CuPN2 (I-42d, no. 122), -2.4% biaxial strain in the (110) plane, other dimensions held | hybrid DFT (HSE06) | computed lowest direct band-gap energy E_dir: 3.605 eV
YIn2GaN4 (P-42m, no. 111) | RS-DDH | computed lowest direct band-gap energy E_dir: 1.981 eV